{"formula": "trigonal ordered GaTe0.25Se0.75", "sg": "P3m1, trigonal", "case": "(0001) biaxial strain, ε = -0.5%", "xc": "PBE+D3", "electron effective mass [m0]": 0.10}
{"formula": "cubic MoBr6", "sg": "Im-3m, cubic", "xc": "LDA", "electron effective mass [m0]": 1.01}
{"formula": "orthorhombic ordered Ba0.5Sr0.5Zr0.5Ti0.5O3", "sg": "Pmm2, orthorhombic", "case": "under uniaxial strain of -0.75% in the [001] direction", "xc": "PBE", "electron effective mass [m0]": 0.66}
{"formula": "monoclinic Mg3S2Se", "sg": "Cm, monoclinic", "xc": "SCAN", "electron effective mass [m0]": 0.26}
{"formula": "trigonal ordered Hf0.5Zr0.5SSe", "sg": "P3m1, trigonal", "xc": "LDA", "remark": "doubtful: the gap is so narrow that the bands may be inverted", "electron effective mass [m0]": 0.44}
{"formula": "SiGe", "sg": "Cm", "xc": "r²SCAN+rVV10", "electron effective mass [m0]": 0.27}
{"formula": "BiCl3", "sg": "P63/m", "xc": "r²SCAN", "electron effective mass [m0]": 0.78}
{"formula": "SrAl2TiO6", "sg": "R32", "case": "at 7.5 GPa", "xc": "PBEsol", "remark": "doubtful", "electron effective mass [m0]": 2.69}
{"formula": "SnHfO2S", "sg": "P4/mmm", "case": "at 6 GPa", "xc": "r²SCAN", "electron effective mass [m0]": 0.13}
{"formula": "Ga2B2N3P", "sg": "Pmm2", "xc": "rev-vdW-DF2", "electron effective mass [m0]": 0.58}
{"formula": "rock-salt AgCl", "case": "P = 2 GPa", "xc": "r²SCAN+D3(BJ)", "electron effective mass [m0]": 0.28, "experimental value": "AgCl (Fm-3m) at ambient pressure: electron mass = 0.431 m_e (polaron mass, low temperature, cyclotron resonance)"}
{"formula": "cubic ordered PbHf0.5Ti0.5O3", "sg": "Fm-3m, cubic", "xc": "PBE", "electron effective mass [m0]": 0.80}